DFT results

BIn2Pd6 (space group Fm-3m, no. 225)
functional: PET-MAD-S 1.6 (machine-learned potential)
Hill shear modulus: 52.30 GPa
polycrystalline Young's modulus (Hill): 140.6 GPa
single-crystal elastic constant C11: 211.8 GPa
single-crystal elastic constant C12: 119.8 GPa
single-crystal elastic constant C44: 56.98 GPa
νH: 0.344

AsSc5Te4 (space group Immm, no. 71)
functional: MACE-MPA-0 (machine-learned potential)
Hill shear modulus: 29.68 GPa
polycrystalline Young's modulus (Hill): 76.90 GPa
νH: 0.295
polycrystalline longitudinal elastic wave velocity vl: 4.324 km s⁻¹
polycrystalline transverse sound velocity: 2.330 km s⁻¹
ΘD (elastic): 266.2 K

TaNb7 (space group Immm)
functional: PET-MAD-S 1.6 (machine-learned potential)
Hill shear modulus: 13.80 GPa
polycrystalline Young's modulus (Hill): 39.73 GPa
νH: 0.439
polycrystalline longitudinal elastic wave velocity vl: 3.674 km s⁻¹
polycrystalline transverse sound velocity: 1.208 km s⁻¹
ΘD (elastic): 155.4 K

PdSeSi (space group Pca21, no. 29), keeping the PdSiS lattice
functional: PET-MAD-S 1.6 (machine-learned potential)
Hill shear modulus: 66.18 GPa
polycrystalline Young's modulus (Hill): 175.4 GPa
νH: 0.325
polycrystalline longitudinal elastic wave velocity vl: 5.987 km s⁻¹
polycrystalline transverse sound velocity: 3.047 km s⁻¹
ΘD (elastic): 398.7 K

MnNbZn6 (space group P4/mmm)
functional: SevenNet-l3i5 (machine-learned potential)
Hill shear modulus: 31.27 GPa
polycrystalline Young's modulus (Hill): 85.36 GPa
single-crystal elastic constant C11: 128.8 GPa
single-crystal elastic constant C12: 105.5 GPa
single-crystal elastic constant C13: 90.24 GPa
single-crystal elastic constant C33: 122.5 GPa

HfS8Ti3 (space group C2/m, no. 12)
functional: MACE-MPA-0 (machine-learned potential)
remark: doubtful: it relaxed to a cell whose proportions differ from the given one's by over 8%
Hill shear modulus: 29.82 GPa
polycrystalline Young's modulus (Hill): 79.32 GPa
νH: 0.330
polycrystalline longitudinal elastic wave velocity vl: 5.469 km s⁻¹
polycrystalline transverse sound velocity: 2.755 km s⁻¹
ΘD (elastic): 336.7 K

Fe3Ni3Pt2 (space group P-4m2, no. 115)
functional: SevenNet-l3i5 (machine-learned potential)
Hill shear modulus: 50.73 GPa
polycrystalline Young's modulus (Hill): 139.1 GPa
single-crystal elastic constant C11: 213.0 GPa
single-crystal elastic constant C12: 169.1 GPa
single-crystal elastic constant C13: 152.2 GPa
single-crystal elastic constant C33: 243.4 GPa

PtS4Sn (space group C2/m, no. 12)
functional: r2SCAN+rVV10
Hill shear modulus: 29.45 GPa
polycrystalline Young's modulus (Hill): 72.79 GPa
νH: 0.236

SnW3 (space group Pm-3n, no. 223)
functional: PET-OMAD-S (machine-learned potential)
Hill shear modulus: 109.6 GPa
polycrystalline Young's modulus (Hill): 286.2 GPa
single-crystal elastic constant C11: 468.1 GPa
single-crystal elastic constant C12: 135.0 GPa
single-crystal elastic constant C44: 82.28 GPa
νH: 0.306

La3Mg4Y (space group P4/mmm)
functional: SevenNet-l3i5 (machine-learned potential)
Hill shear modulus: 10.02 GPa
polycrystalline Young's modulus (Hill): 27.58 GPa
single-crystal elastic constant C11: 40.79 GPa
single-crystal elastic constant C12: 35.37 GPa
single-crystal elastic constant C13: 34.83 GPa
single-crystal elastic constant C33: 42.77 GPa

As3Be2PSiSn (space group P1, no. 1)
functional: PET-OMat-S (machine-learned potential)
Hill shear modulus: 48.40 GPa
polycrystalline Young's modulus (Hill): 117.8 GPa
νH: 0.217
polycrystalline longitudinal elastic wave velocity vl: 5.587 km s⁻¹
polycrystalline transverse sound velocity: 3.357 km s⁻¹
ΘD (elastic): 405.1 K

F4K2O2Ru (space group C2/m, no. 12)
functional: MACE-MPA-0 (machine-learned potential)
Hill shear modulus: 14.43 GPa
polycrystalline Young's modulus (Hill): 36.10 GPa
νH: 0.251
polycrystalline longitudinal elastic wave velocity vl: 3.649 km s⁻¹
polycrystalline transverse sound velocity: 2.104 km s⁻¹
ΘD (elastic): 274.5 K

Mg4GaIn5 (space group P4/mmm)
functional: SevenNet-0 (machine-learned potential)
Hill shear modulus: 2.93 GPa
polycrystalline Young's modulus (Hill): 8.58 GPa
single-crystal elastic constant C11: 42.10 GPa
single-crystal elastic constant C12: 38.86 GPa
single-crystal elastic constant C13: 37.09 GPa
single-crystal elastic constant C33: 45.31 GPa

Al2GeO6Zn (space group P-3m1, no. 164)
functional: rev-vdW-DF2
Hill shear modulus: 50.36 GPa
polycrystalline Young's modulus (Hill): 126.2 GPa
single-crystal elastic constant C11: 283.2 GPa
single-crystal elastic constant C12: 110.5 GPa
single-crystal elastic constant C13: 36.28 GPa
single-crystal elastic constant C33: 63.73 GPa

Sr3Tl (space group P4/mmm, no. 123), keeping the Sr3Al lattice
functional: hybrid DFT (HSE06)
Hill shear modulus: 11.58 GPa
polycrystalline Young's modulus (Hill): 29.24 GPa
single-crystal elastic constant C11: 34.57 GPa
single-crystal elastic constant C12: 12.85 GPa
single-crystal elastic constant C13: 15.84 GPa
single-crystal elastic constant C33: 27.08 GPa

Ca2OS (space group Pmmn)
functional: CHGNet 0.3.0 (machine-learned potential)
Hill shear modulus: 27.37 GPa
polycrystalline Young's modulus (Hill): 72.19 GPa
νH: 0.319
polycrystalline longitudinal elastic wave velocity vl: 6.138 km s⁻¹
polycrystalline transverse sound velocity: 3.166 km s⁻¹
ΘD (elastic): 392.2 K